Calculated properties

compound & space group & theory & B_0 [GPa] & experimental value \\
\hline
Zr5BSb3 & P63/mcm & DFT-r2SCAN & 125 & - \\
Ni₃PdSi₄ & Pmm2, No. 25 & DFT-r2SCAN & 179 & - \\
ordered LaCoGe₀.₅Si₀.₅ & P4mm, No. 99 & DFT-r2SCAN & 57 & - \\
Sc2CuZn & Cmcm & DFT-r2SCAN & 87 & - \\
Ag₃BiSe₄ & I-42m, No. 121 & r2SCAN+rVV10 & 52 & - \\
CaPd4SnP2 & P4/mmm & DFT-r2SCAN & 123 & - \\
CaSc₂O₄ & Fd-3m, No. 227 & DFT-r2SCAN & 145 & - \\
SrCaNi(PO₄)₂ & P-1, No. 2 & r2SCAN+U & 86 & - \\
Ti₄Co₃Ni & R-3m, No. 166 & DFT-r2SCAN & 159 & - \\
SrCuAl & P4/nmm, No. 129 & DFT-r2SCAN & 20 & - \\
(O₂)RhF₆ & P-1, No. 2 & r2SCAN+rVV10 & 16 & - \\
Ta5GaGe2 & I4/mcm & DFT-r2SCAN & 211 & - \\
Eu₂Pb & Pnma, No. 62 & DFT-r2SCAN & 25 & - \\
TiCuP & Pnma, No. 62 & DFT-r2SCAN & 167 & - \\
Cd₂P₃I & C2/c, No. 15 & DFT-r2SCAN & 52 & - \\
C₄H₃NO₃ & P2₁/c, No. 14 & r2SCAN+rVV10 & 20 & - \\
V2O5 & Pnma & r2SCAN+rVV10 & 53 & V2O5 (Pmmn): bulk modulus 50 GPa \\
DyFeGe2 & P21/m & DFT-r2SCAN & 95 & - \\
BaAuGe2 & Cmcm & DFT-r2SCAN & 62 & - \\
FeV2Se4 & Cm & DFT-r2SCAN & 68 & - \\
6H-perovskite Ba₃HoRu₂O₉ & - & DFT-r2SCAN & 133 & - \\
Zr2CoIrSb2 & Pm & DFT-r2SCAN & 152 & - \\
HfZrTiPd₄As₄ & Pm, No. 6 & DFT-r2SCAN & 137 & - \\
La₃MgBi₅ & P6₃/mcm, No. 193 & r2SCAN+rVV10 & 56 & - \\